Relaxed structures from a DFT study of the reaction PH3(g) + CH3* → PH2* + CH4(g) (exchange with a surface group; the molecule's H atom bonds to the surface group's C atom, and the rest of the molecule stays on the surface) at a surface Ga atom at the trench's edge on otherwise clean GaAs(001)-β2(2×4)

They can include metastable forms and reference structures, such as a clean host or a free molecule. Learned potentials proposed many of the starting structures, and made any amorphous part.

A slab (As56CGa44H31P), relaxed in r2SCAN+rVV10 with the first 56 atoms held:
133
Lattice="15.9741 0 0 0 15.9741 0 0 0 22.5" pbc="T T F"
H 0.833 0 6
H 3.16 0 6
H 7.154 0 6
H 8.82 0 6
H 11.147 0 6
H 15.141 0 6
H 3.16 3.994 6
H 4.827 3.994 6
H 7.154 3.994 6
H 11.147 3.994 6
H 12.814 3.994 6
H 15.141 3.994 6
H 0.833 7.987 6
H 3.16 7.987 6
H 7.154 7.987 6
H 8.82 7.987 6
H 11.147 7.987 6
H 15.141 7.987 6
H 3.16 11.981 6
H 4.827 11.981 6
H 7.154 11.981 6
H 11.147 11.981 6
H 12.814 11.981 6
H 15.141 11.981 6
As 1.997 0 6.994
As 5.99 0 6.994
As 9.984 0 6.994
As 13.977 0 6.994
As 1.997 3.994 6.994
As 5.99 3.994 6.994
As 9.984 3.994 6.994
As 13.977 3.994 6.994
As 1.997 7.987 6.994
As 5.99 7.987 6.994
As 9.984 7.987 6.994
As 13.977 7.987 6.994
As 1.997 11.981 6.994
As 5.99 11.981 6.994
As 9.984 11.981 6.994
As 13.977 11.981 6.994
Ga 1.997 1.997 8.406
Ga 5.99 1.997 8.406
Ga 9.984 1.997 8.406
Ga 13.977 1.997 8.406
Ga 1.997 5.99 8.406
Ga 5.99 5.99 8.406
Ga 9.984 5.99 8.406
Ga 13.977 5.99 8.406
Ga 1.997 9.984 8.406
Ga 5.99 9.984 8.406
Ga 9.984 9.984 8.406
Ga 13.977 9.984 8.406
Ga 1.997 13.977 8.406
Ga 5.99 13.977 8.406
Ga 9.984 13.977 8.406
Ga 13.977 13.977 8.406
As 4.012 2.002 9.807
As 11.974 1.967 9.756
As 0.047 2.077 9.759
As 8.003 2.087 9.808
As 8.004 5.918 9.808
As 4.013 5.977 9.809
As 4.012 9.999 9.807
As 8.008 10.037 9.818
As 11.972 9.953 9.762
As 0.048 10.061 9.757
As 8.003 13.887 9.808
As 4.015 13.966 9.811
As 12.048 5.992 9.911
As 15.953 5.952 9.9
As 15.958 13.949 9.894
As 12.048 13.983 9.899
Ga 8.055 0 11.059
Ga 4.074 7.99 11.145
Ga 8.102 7.967 11.12
Ga 4.078 -0.001 11.16
Ga 12.332 0.077 11.222
Ga 15.782 0.11 11.167
Ga 15.781 8.091 11.161
Ga 12.155 3.878 11.29
Ga 4.091 3.985 11.28
Ga 12.272 8.07 11.252
Ga 12.176 11.888 11.267
Ga 15.943 11.917 11.329
Ga 4.109 11.981 11.289
Ga 8.055 11.961 11.345
Ga 15.902 3.919 11.35
Ga 8.07 4.012 11.351
As 10.15 0 12.405
As 1.945 8.002 12.447
As 1.95 0.013 12.455
As 10.147 7.949 12.481
As 6.082 7.999 12.456
As 6.091 15.971 12.464
As 14.07 0.736 12.818
As 14.022 3.274 12.811
As 2.081 3.982 12.759
As 6.059 3.97 12.825
As 10.069 3.999 12.763
As 14.066 8.744 12.801
As 14.052 11.282 12.771
As 2.094 11.982 12.762
As 6.068 11.975 12.847
As 10.077 11.969 12.76
Ga 2.686 1.85 13.825
Ga 9.499 1.856 13.785
Ga 2.631 6.134 13.798
Ga 2.665 9.842 13.819
Ga 2.677 14.131 13.804
Ga 9.49 14.12 13.778
Ga 5.931 6.164 14.028
Ga 9.741 9.825 13.957
Ga 6.088 1.782 14.108
Ga 10.188 6.103 14.108
Ga 6.059 9.779 14.107
Ga 6.087 14.175 14.097
H 12.576 6.572 14.924
As 8.039 6.817 15.198
H 12.89 10.571 15.166
C 11.723 6.036 15.348
H 12.017 4.998 15.505
P 11.675 9.942 15.516
As 4.141 1.245 15.613
As 8.056 1.248 15.592
As 4.079 6.727 15.601
As 4.106 9.238 15.61
As 8.005 9.271 15.592
As 4.135 14.712 15.598
As 8.049 14.711 15.589
H 12.133 8.754 16.114
H 11.465 6.474 16.313
H 7.99 6.358 16.639
H 11.322 10.674 16.668

A slab (As56CGa44H31P), relaxed in r2SCAN+rVV10 with the first 56 atoms held:
133
Lattice="15.9741 0 0 0 15.9741 0 0 0 22.5" pbc="T T F"
H 0.833 0 6
H 3.16 0 6
H 7.154 0 6
H 8.82 0 6
H 11.147 0 6
H 15.141 0 6
H 3.16 3.994 6
H 4.827 3.994 6
H 7.154 3.994 6
H 11.147 3.994 6
H 12.814 3.994 6
H 15.141 3.994 6
H 0.833 7.987 6
H 3.16 7.987 6
H 7.154 7.987 6
H 8.82 7.987 6
H 11.147 7.987 6
H 15.141 7.987 6
H 3.16 11.981 6
H 4.827 11.981 6
H 7.154 11.981 6
H 11.147 11.981 6
H 12.814 11.981 6
H 15.141 11.981 6
As 1.997 0 6.994
As 5.99 0 6.994
As 9.984 0 6.994
As 13.977 0 6.994
As 1.997 3.994 6.994
As 5.99 3.994 6.994
As 9.984 3.994 6.994
As 13.977 3.994 6.994
As 1.997 7.987 6.994
As 5.99 7.987 6.994
As 9.984 7.987 6.994
As 13.977 7.987 6.994
As 1.997 11.981 6.994
As 5.99 11.981 6.994
As 9.984 11.981 6.994
As 13.977 11.981 6.994
Ga 1.997 1.997 8.406
Ga 5.99 1.997 8.406
Ga 9.984 1.997 8.406
Ga 13.977 1.997 8.406
Ga 1.997 5.99 8.406
Ga 5.99 5.99 8.406
Ga 9.984 5.99 8.406
Ga 13.977 5.99 8.406
Ga 1.997 9.984 8.406
Ga 5.99 9.984 8.406
Ga 9.984 9.984 8.406
Ga 13.977 9.984 8.406
Ga 1.997 13.977 8.406
Ga 5.99 13.977 8.406
Ga 9.984 13.977 8.406
Ga 13.977 13.977 8.406
As 4.012 2.003 9.808
As 11.973 1.966 9.761
As 0.047 2.072 9.758
As 8.003 2.088 9.81
As 8.002 5.9 9.805
As 4.013 5.977 9.81
As 4.012 9.998 9.806
As 8.006 10.045 9.814
As 11.974 9.955 9.756
As 0.047 10.063 9.759
As 8.004 13.907 9.811
As 4.015 13.968 9.811
As 12.047 5.993 9.909
As 15.956 5.955 9.896
As 15.955 13.937 9.898
As 12.049 13.978 9.9
Ga 8.067 0.016 11.083
Ga 4.069 7.99 11.146
Ga 8.086 7.959 11.086
Ga 12.305 0.069 11.228
Ga 15.794 0.101 11.161
Ga 12.294 8.076 11.239
Ga 15.77 8.093 11.161
Ga 4.083 15.972 11.162
Ga 12.135 3.885 11.294
Ga 15.922 3.923 11.337
Ga 4.098 3.986 11.284
Ga 12.204 11.88 11.263
Ga 15.914 11.907 11.349
Ga 4.1 11.982 11.286
Ga 8.055 11.977 11.337
Ga 8.076 4.003 11.365
As 10.144 0.011 12.427
As 10.146 7.946 12.443
As 1.942 8.002 12.448
As 6.085 7.997 12.449
As 1.952 0.009 12.455
As 6.091 0.003 12.471
As 14.071 0.74 12.798
As 14.035 3.28 12.783
As 2.085 3.982 12.76
As 6.061 3.966 12.832
As 10.063 3.999 12.768
As 14.065 8.723 12.814
As 14.032 11.261 12.813
As 2.089 11.98 12.761
As 6.066 11.988 12.84
As 10.09 11.985 12.766
Ga 2.679 1.847 13.828
Ga 2.639 6.136 13.795
Ga 2.672 9.843 13.815
Ga 9.512 9.839 13.774
Ga 2.675 14.126 13.806
Ga 9.464 14.129 13.796
Ga 9.725 1.857 13.944
Ga 5.946 6.162 14.025
Ga 6.084 1.779 14.127
Ga 10.201 6.115 14.084
Ga 6.057 9.791 14.085
Ga 6.081 14.184 14.107
H 12.634 5.743 14.745
As 8.061 6.823 15.19
H 12.951 2.296 15.27
C 11.76 6.118 15.283
P 11.642 1.837 15.532
As 4.121 1.247 15.619
As 8.024 1.27 15.594
As 4.097 6.729 15.596
H 11.971 7.129 15.631
As 4.127 9.239 15.605
As 8.038 9.279 15.581
As 4.123 14.712 15.605
As 8.036 14.733 15.614
H 11.578 5.479 16.149
H 11.898 0.598 16.151
H 8.016 6.386 16.637
H 11.314 2.6 16.671

A slab (As56CGa44H31P), relaxed in r2SCAN+rVV10 with the first 56 atoms held:
133
Lattice="15.9741 0 0 0 15.9741 0 0 0 22.5" pbc="T T F"
H 0.833 0 6
H 3.16 0 6
H 7.154 0 6
H 8.82 0 6
H 11.147 0 6
H 15.141 0 6
H 3.16 3.994 6
H 4.827 3.994 6
H 7.154 3.994 6
H 11.147 3.994 6
H 12.814 3.994 6
H 15.141 3.994 6
H 0.833 7.987 6
H 3.16 7.987 6
H 7.154 7.987 6
H 8.82 7.987 6
H 11.147 7.987 6
H 15.141 7.987 6
H 3.16 11.981 6
H 4.827 11.981 6
H 7.154 11.981 6
H 11.147 11.981 6
H 12.814 11.981 6
H 15.141 11.981 6
As 1.997 0 6.994
As 5.99 0 6.994
As 9.984 0 6.994
As 13.977 0 6.994
As 1.997 3.994 6.994
As 5.99 3.994 6.994
As 9.984 3.994 6.994
As 13.977 3.994 6.994
As 1.997 7.987 6.994
As 5.99 7.987 6.994
As 9.984 7.987 6.994
As 13.977 7.987 6.994
As 1.997 11.981 6.994
As 5.99 11.981 6.994
As 9.984 11.981 6.994
As 13.977 11.981 6.994
Ga 1.997 1.997 8.406
Ga 5.99 1.997 8.406
Ga 9.984 1.997 8.406
Ga 13.977 1.997 8.406
Ga 1.997 5.99 8.406
Ga 5.99 5.99 8.406
Ga 9.984 5.99 8.406
Ga 13.977 5.99 8.406
Ga 1.997 9.984 8.406
Ga 5.99 9.984 8.406
Ga 9.984 9.984 8.406
Ga 13.977 9.984 8.406
Ga 1.997 13.977 8.406
Ga 5.99 13.977 8.406
Ga 9.984 13.977 8.406
Ga 13.977 13.977 8.406
As 4.012 2.002 9.807
As 11.974 1.967 9.756
As 0.047 2.077 9.759
As 8.003 2.087 9.808
As 8.004 5.918 9.808
As 4.013 5.977 9.809
As 4.013 9.999 9.807
As 8.008 10.037 9.818
As 11.973 9.954 9.762
As 0.048 10.061 9.757
As 8.003 13.887 9.808
As 4.015 13.966 9.811
As 12.048 5.992 9.91
As 15.953 5.952 9.9
As 15.958 13.949 9.894
As 12.048 13.983 9.899
Ga 8.055 0 11.059
Ga 4.074 7.99 11.145
Ga 8.102 7.967 11.12
Ga 4.078 -0.001 11.16
Ga 12.332 0.077 11.222
Ga 15.782 0.11 11.167
Ga 15.781 8.091 11.161
Ga 12.155 3.878 11.29
Ga 4.091 3.985 11.28
Ga 12.272 8.07 11.251
Ga 12.176 11.888 11.267
Ga 15.944 11.917 11.329
Ga 4.109 11.981 11.289
Ga 8.055 11.961 11.345
Ga 15.902 3.919 11.35
Ga 8.07 4.012 11.35
As 10.15 0 12.405
As 1.945 8.002 12.447
As 1.95 0.013 12.455
As 10.147 7.949 12.48
As 6.083 7.999 12.456
As 6.091 15.971 12.463
As 14.07 0.736 12.818
As 14.022 3.274 12.811
As 2.081 3.982 12.759
As 6.059 3.97 12.825
As 10.069 3.999 12.763
As 14.066 8.744 12.801
As 14.052 11.283 12.771
As 2.094 11.982 12.762
As 6.068 11.975 12.847
As 10.077 11.969 12.76
Ga 2.686 1.85 13.825
Ga 9.5 1.856 13.784
Ga 2.631 6.133 13.798
Ga 2.666 9.842 13.819
Ga 2.677 14.131 13.803
Ga 9.49 14.12 13.778
Ga 5.932 6.164 14.028
Ga 9.741 9.825 13.957
Ga 6.089 1.783 14.108
Ga 10.191 6.104 14.108
Ga 6.06 9.779 14.107
Ga 6.087 14.175 14.097
H 12.57 6.602 14.929
As 8.041 6.816 15.198
H 12.888 10.57 15.169
C 11.731 6.038 15.342
H 12.048 5.004 15.473
P 11.672 9.943 15.519
As 4.142 1.245 15.613
As 8.056 1.248 15.592
As 4.08 6.727 15.601
As 4.107 9.238 15.61
As 8.005 9.271 15.592
As 4.136 14.712 15.598
As 8.05 14.711 15.589
H 12.129 8.756 16.122
H 11.466 6.447 16.318
H 7.991 6.358 16.639
H 11.318 10.679 16.668

A slab (As56CGa44H31P), relaxed in r2SCAN+rVV10 with the first 56 atoms held:
133
Lattice="15.9741 0 0 0 15.9741 0 0 0 22.5" pbc="T T F"
H 0.833 0 6
H 3.16 0 6
H 7.154 0 6
H 8.82 0 6
H 11.147 0 6
H 15.141 0 6
H 3.16 3.994 6
H 4.827 3.994 6
H 7.154 3.994 6
H 11.147 3.994 6
H 12.814 3.994 6
H 15.141 3.994 6
H 0.833 7.987 6
H 3.16 7.987 6
H 7.154 7.987 6
H 8.82 7.987 6
H 11.147 7.987 6
H 15.141 7.987 6
H 3.16 11.981 6
H 4.827 11.981 6
H 7.154 11.981 6
H 11.147 11.981 6
H 12.814 11.981 6
H 15.141 11.981 6
As 1.997 0 6.994
As 5.99 0 6.994
As 9.984 0 6.994
As 13.977 0 6.994
As 1.997 3.994 6.994
As 5.99 3.994 6.994
As 9.984 3.994 6.994
As 13.977 3.994 6.994
As 1.997 7.987 6.994
As 5.99 7.987 6.994
As 9.984 7.987 6.994
As 13.977 7.987 6.994
As 1.997 11.981 6.994
As 5.99 11.981 6.994
As 9.984 11.981 6.994
As 13.977 11.981 6.994
Ga 1.997 1.997 8.406
Ga 5.99 1.997 8.406
Ga 9.984 1.997 8.406
Ga 13.977 1.997 8.406
Ga 1.997 5.99 8.406
Ga 5.99 5.99 8.406
Ga 9.984 5.99 8.406
Ga 13.977 5.99 8.406
Ga 1.997 9.984 8.406
Ga 5.99 9.984 8.406
Ga 9.984 9.984 8.406
Ga 13.977 9.984 8.406
Ga 1.997 13.977 8.406
Ga 5.99 13.977 8.406
Ga 9.984 13.977 8.406
Ga 13.977 13.977 8.406
As 4.013 2.004 9.807
As 11.974 1.964 9.757
As 0.047 2.074 9.759
As 8.004 2.092 9.809
As 8.005 5.922 9.81
As 4.014 5.977 9.809
As 11.973 9.947 9.761
As 4.012 10 9.806
As 8.007 10.041 9.816
As 0.047 10.067 9.757
As 8.002 13.892 9.807
As 4.014 13.969 9.811
As 15.957 5.944 9.893
As 12.047 5.987 9.91
As 15.954 13.941 9.9
As 12.049 13.978 9.9
Ga 8.056 0.005 11.06
Ga 4.077 7.99 11.144
Ga 8.104 7.973 11.12
Ga 15.793 8.086 11.139
Ga 4.078 0 11.16
Ga 12.332 0.074 11.223
Ga 15.782 0.106 11.164
Ga 12.158 3.876 11.29
Ga 15.905 3.916 11.349
Ga 4.094 3.987 11.281
Ga 12.272 8.062 11.251
Ga 12.176 11.879 11.267
Ga 4.101 11.984 11.287
Ga 8.051 11.966 11.342
Ga 8.074 4.017 11.354
Ga 15.924 11.91 11.351
As 10.15 0.005 12.406
As 1.948 8.002 12.441
As 1.95 0.013 12.454
As 6.092 0.002 12.463
As 6.084 8.002 12.456
As 10.147 7.961 12.485
As 14.073 0.734 12.817
As 14.026 3.272 12.811
As 2.082 3.982 12.757
As 6.061 3.976 12.828
As 10.073 4.006 12.77
As 14.087 8.707 12.78
As 14.027 11.247 12.795
As 2.089 11.982 12.764
As 6.062 11.981 12.842
As 10.072 11.975 12.751
Ga 2.686 1.85 13.824
Ga 9.502 1.862 13.789
Ga 2.631 6.135 13.795
Ga 2.663 9.842 13.816
Ga 2.677 14.132 13.805
Ga 9.486 14.123 13.776
Ga 5.931 6.171 14.032
Ga 9.738 9.843 13.959
Ga 6.089 1.786 14.11
Ga 10.175 6.119 14.107
Ga 6.052 9.788 14.1
Ga 6.086 14.179 14.096
H 12.627 5.903 14.756
As 8.035 6.84 15.208
C 11.712 6.056 15.332
H 12.988 9.528 15.273
P 11.678 9.971 15.548
As 4.142 1.248 15.614
As 8.056 1.252 15.595
As 4.077 6.729 15.601
As 4.103 9.24 15.608
As 7.994 9.296 15.589
As 4.136 14.714 15.599
As 8.049 14.716 15.59
H 11.802 6.979 15.906
H 11.6 5.225 16.031
H 11.931 11.271 16.024
H 7.985 6.386 16.649
H 11.427 9.323 16.774

A slab (As56Ga44H27P), relaxed in r2SCAN+rVV10 with the first 56 atoms held:
128
Lattice="15.9741 0 0 0 15.9741 0 0 0 22.5" pbc="T T F"
H 0.833 0 6
H 3.16 0 6
H 7.154 0 6
H 8.82 0 6
H 11.147 0 6
H 15.141 0 6
H 3.16 3.994 6
H 4.827 3.994 6
H 7.154 3.994 6
H 11.147 3.994 6
H 12.814 3.994 6
H 15.141 3.994 6
H 0.833 7.987 6
H 3.16 7.987 6
H 7.154 7.987 6
H 8.82 7.987 6
H 11.147 7.987 6
H 15.141 7.987 6
H 3.16 11.981 6
H 4.827 11.981 6
H 7.154 11.981 6
H 11.147 11.981 6
H 12.814 11.981 6
H 15.141 11.981 6
As 1.997 0 6.994
As 5.99 0 6.994
As 9.984 0 6.994
As 13.977 0 6.994
As 1.997 3.994 6.994
As 5.99 3.994 6.994
As 9.984 3.994 6.994
As 13.977 3.994 6.994
As 1.997 7.987 6.994
As 5.99 7.987 6.994
As 9.984 7.987 6.994
As 13.977 7.987 6.994
As 1.997 11.981 6.994
As 5.99 11.981 6.994
As 9.984 11.981 6.994
As 13.977 11.981 6.994
Ga 1.997 1.997 8.406
Ga 5.99 1.997 8.406
Ga 9.984 1.997 8.406
Ga 13.977 1.997 8.406
Ga 1.997 5.99 8.406
Ga 5.99 5.99 8.406
Ga 9.984 5.99 8.406
Ga 13.977 5.99 8.406
Ga 1.997 9.984 8.406
Ga 5.99 9.984 8.406
Ga 9.984 9.984 8.406
Ga 13.977 9.984 8.406
Ga 1.997 13.977 8.406
Ga 5.99 13.977 8.406
Ga 9.984 13.977 8.406
Ga 13.977 13.977 8.406
As 4.014 1.996 9.806
As 11.974 1.957 9.757
As 0.047 2.076 9.757
As 8.006 2.074 9.809
As 8.007 5.931 9.817
As 4.014 5.976 9.809
As 4.013 9.999 9.805
As 11.972 9.962 9.767
As 0.048 10.065 9.751
As 8.005 10.063 9.813
As 8.004 13.876 9.813
As 4.013 13.962 9.81
As 12.045 6.001 9.906
As 15.953 5.954 9.894
As 15.957 13.943 9.892
As 12.046 13.974 9.905
Ga 4.063 7.989 11.144
Ga 8.075 8.001 11.109
Ga 8.057 15.96 11.069
Ga 12.333 0.069 11.226
Ga 15.784 0.105 11.159
Ga 12.23 3.888 11.242
Ga 12.298 8.069 11.247
Ga 15.763 8.097 11.153
Ga 4.077 15.966 11.159
Ga 15.917 3.922 11.34
Ga 4.085 3.982 11.273
Ga 8.05 4.008 11.337
Ga 12.149 11.885 11.31
Ga 15.909 11.913 11.335
Ga 4.102 11.979 11.295
Ga 8.076 11.962 11.382
As 1.933 8.011 12.431
As 10.149 15.971 12.416
As 1.949 0.005 12.45
As 6.067 7.998 12.463
As 10.145 8.104 12.465
As 6.089 15.96 12.466
As 14.078 0.739 12.812
As 14.04 3.277 12.808
As 10.111 3.926 12.75
As 2.082 3.978 12.756
As 6.053 3.955 12.829
As 14.071 8.73 12.813
As 14.04 11.27 12.797
As 10.069 11.92 12.813
As 2.078 11.98 12.75
As 6.06 11.967 12.846
Ga 9.7 6.118 13.686
Ga 2.677 1.84 13.823
Ga 9.458 1.806 13.833
Ga 2.598 6.143 13.788
Ga 2.643 9.846 13.819
Ga 2.667 14.12 13.805
Ga 9.504 14.087 13.775
Ga 5.855 6.149 14.014
Ga 6.073 1.761 14.118
Ga 6.054 9.78 14.12
Ga 6.08 14.161 14.101
Ga 9.961 9.833 14.245
H 12.616 10.522 15.143
As 7.95 6.859 15.23
As 4.126 1.236 15.617
As 8.02 1.219 15.634
As 4.035 6.732 15.606
As 4.079 9.241 15.61
As 7.964 9.286 15.62
As 4.127 14.702 15.599
As 8.049 14.684 15.586
P 11.713 9.628 15.779
H 8.131 6.25 16.598
H 11.15 10.64 16.608

A slab (As56Ga44H27P), relaxed in r2SCAN+rVV10 with the first 56 atoms held:
128
Lattice="15.9741 0 0 0 15.9741 0 0 0 22.5" pbc="T T F"
H 0.833 0 6
H 3.16 0 6
H 7.154 0 6
H 8.82 0 6
H 11.147 0 6
H 15.141 0 6
H 3.16 3.994 6
H 4.827 3.994 6
H 7.154 3.994 6
H 11.147 3.994 6
H 12.814 3.994 6
H 15.141 3.994 6
H 0.833 7.987 6
H 3.16 7.987 6
H 7.154 7.987 6
H 8.82 7.987 6
H 11.147 7.987 6
H 15.141 7.987 6
H 3.16 11.981 6
H 4.827 11.981 6
H 7.154 11.981 6
H 11.147 11.981 6
H 12.814 11.981 6
H 15.141 11.981 6
As 1.997 0 6.994
As 5.99 0 6.994
As 9.984 0 6.994
As 13.977 0 6.994
As 1.997 3.994 6.994
As 5.99 3.994 6.994
As 9.984 3.994 6.994
As 13.977 3.994 6.994
As 1.997 7.987 6.994
As 5.99 7.987 6.994
As 9.984 7.987 6.994
As 13.977 7.987 6.994
As 1.997 11.981 6.994
As 5.99 11.981 6.994
As 9.984 11.981 6.994
As 13.977 11.981 6.994
Ga 1.997 1.997 8.406
Ga 5.99 1.997 8.406
Ga 9.984 1.997 8.406
Ga 13.977 1.997 8.406
Ga 1.997 5.99 8.406
Ga 5.99 5.99 8.406
Ga 9.984 5.99 8.406
Ga 13.977 5.99 8.406
Ga 1.997 9.984 8.406
Ga 5.99 9.984 8.406
Ga 9.984 9.984 8.406
Ga 13.977 9.984 8.406
Ga 1.997 13.977 8.406
Ga 5.99 13.977 8.406
Ga 9.984 13.977 8.406
Ga 13.977 13.977 8.406
As 4.013 2.006 9.806
As 11.974 1.963 9.759
As 0.047 2.076 9.758
As 8.005 2.088 9.808
As 8.003 5.904 9.803
As 4.014 5.98 9.809
As 4.013 10.001 9.805
As 8.006 10.045 9.812
As 11.974 9.952 9.757
As 0.048 10.061 9.758
As 8.004 13.895 9.807
As 4.014 13.969 9.81
As 12.047 5.989 9.913
As 15.955 5.952 9.896
As 15.956 13.94 9.897
As 12.049 13.978 9.902
Ga 8.06 0.005 11.067
Ga 4.065 7.993 11.145
Ga 8.08 7.962 11.088
Ga 4.077 0.001 11.158
Ga 12.333 0.072 11.225
Ga 15.781 0.105 11.16
Ga 12.297 8.073 11.242
Ga 15.767 8.09 11.159
Ga 12.164 3.874 11.294
Ga 15.904 3.92 11.347
Ga 4.092 3.99 11.283
Ga 12.211 11.876 11.264
Ga 15.913 11.907 11.347
Ga 4.097 11.984 11.288
Ga 8.054 11.971 11.341
Ga 8.075 4.008 11.361
As 10.151 -0.002 12.416
As 1.939 8.007 12.446
As 6.079 7.999 12.449
As 10.14 7.952 12.44
As 1.949 0.014 12.451
As 6.091 0.003 12.461
As 14.076 0.728 12.818
As 14.03 3.268 12.814
As 2.083 3.987 12.759
As 6.061 3.973 12.829
As 10.076 3.999 12.776
As 14.068 8.718 12.817
As 14.036 11.258 12.815
As 2.087 11.985 12.759
As 6.064 11.988 12.838
As 10.092 11.983 12.767
Ga 2.683 1.851 13.824
Ga 9.497 1.855 13.799
Ga 2.631 6.142 13.798
Ga 2.669 9.847 13.816
Ga 9.515 9.839 13.787
Ga 2.67 14.134 13.806
Ga 9.47 14.126 13.798
Ga 5.933 6.167 14.028
Ga 6.083 1.784 14.112
Ga 10.17 6.131 14.09
Ga 6.051 9.793 14.086
Ga 6.078 14.186 14.1
H 12.868 5.696 14.643
As 8.041 6.836 15.201
As 4.137 1.247 15.615
As 8.045 1.255 15.604
P 11.972 6.325 15.553
As 4.089 6.734 15.601
As 4.123 9.244 15.609
As 8.028 9.29 15.588
As 4.129 14.713 15.602
As 8.031 14.719 15.608
H 11.659 5.095 16.201
H 8.017 6.389 16.644

A slab (As56Ga44H27P), relaxed in r2SCAN+rVV10 with the first 56 atoms held:
128
Lattice="15.9741 0 0 0 15.9741 0 0 0 22.5" pbc="T T F"
H 0.833 0 6
H 3.16 0 6
H 7.154 0 6
H 8.82 0 6
H 11.147 0 6
H 15.141 0 6
H 3.16 3.994 6
H 4.827 3.994 6
H 7.154 3.994 6
H 11.147 3.994 6
H 12.814 3.994 6
H 15.141 3.994 6
H 0.833 7.987 6
H 3.16 7.987 6
H 7.154 7.987 6
H 8.82 7.987 6
H 11.147 7.987 6
H 15.141 7.987 6
H 3.16 11.981 6
H 4.827 11.981 6
H 7.154 11.981 6
H 11.147 11.981 6
H 12.814 11.981 6
H 15.141 11.981 6
As 1.997 0 6.994
As 5.99 0 6.994
As 9.984 0 6.994
As 13.977 0 6.994
As 1.997 3.994 6.994
As 5.99 3.994 6.994
As 9.984 3.994 6.994
As 13.977 3.994 6.994
As 1.997 7.987 6.994
As 5.99 7.987 6.994
As 9.984 7.987 6.994
As 13.977 7.987 6.994
As 1.997 11.981 6.994
As 5.99 11.981 6.994
As 9.984 11.981 6.994
As 13.977 11.981 6.994
Ga 1.997 1.997 8.406
Ga 5.99 1.997 8.406
Ga 9.984 1.997 8.406
Ga 13.977 1.997 8.406
Ga 1.997 5.99 8.406
Ga 5.99 5.99 8.406
Ga 9.984 5.99 8.406
Ga 13.977 5.99 8.406
Ga 1.997 9.984 8.406
Ga 5.99 9.984 8.406
Ga 9.984 9.984 8.406
Ga 13.977 9.984 8.406
Ga 1.997 13.977 8.406
Ga 5.99 13.977 8.406
Ga 9.984 13.977 8.406
Ga 13.977 13.977 8.406
As 4.013 2.005 9.808
As 11.973 1.963 9.759
As 0.047 2.076 9.759
As 8.004 2.086 9.81
As 8.002 5.905 9.803
As 4.014 5.979 9.81
As 11.973 9.95 9.758
As 4.013 10 9.806
As 8.006 10.046 9.813
As 0.047 10.064 9.758
As 8.004 13.896 9.807
As 4.015 13.97 9.811
As 12.047 5.991 9.913
As 15.955 5.953 9.898
As 15.957 13.941 9.896
As 12.048 13.979 9.902
Ga 8.059 0.004 11.071
Ga 4.067 7.992 11.147
Ga 8.085 7.963 11.09
Ga 4.077 0.001 11.161
Ga 12.333 0.072 11.227
Ga 15.782 0.106 11.162
Ga 12.299 8.072 11.248
Ga 15.77 8.093 11.158
Ga 12.166 3.876 11.291
Ga 15.903 3.92 11.348
Ga 4.091 3.988 11.283
Ga 12.209 11.877 11.261
Ga 15.916 11.911 11.346
Ga 4.098 11.984 11.286
Ga 8.055 11.971 11.341
Ga 8.074 4.007 11.359
As 10.144 7.943 12.447
As 1.941 8.005 12.446
As 10.151 15.968 12.419
As 1.95 0.015 12.453
As 6.09 0.002 12.466
As 6.083 7.999 12.451
As 14.076 0.731 12.817
As 14.028 3.268 12.813
As 2.081 3.985 12.76
As 6.06 3.972 12.829
As 10.077 3.992 12.77
As 14.072 8.728 12.817
As 14.036 11.265 12.811
As 2.088 11.985 12.76
As 6.064 11.988 12.839
As 10.092 11.979 12.766
Ga 2.683 1.851 13.827
Ga 9.501 1.852 13.802
Ga 2.632 6.139 13.798
Ga 2.669 9.846 13.815
Ga 9.511 9.835 13.782
Ga 2.673 14.133 13.805
Ga 9.47 14.121 13.801
Ga 5.934 6.167 14.03
Ga 6.086 1.784 14.116
Ga 10.167 6.111 14.093
Ga 6.054 9.793 14.088
Ga 6.08 14.184 14.105
H 12.91 5.979 14.514
As 8.043 6.83 15.204
As 4.136 1.248 15.617
As 8.048 1.253 15.605
P 11.961 6.024 15.574
As 4.086 6.733 15.601
As 4.123 9.243 15.607
As 8.033 9.285 15.589
As 4.127 14.714 15.603
As 8.033 14.717 15.609
H 12.037 7.442 15.68
H 8.017 6.385 16.648
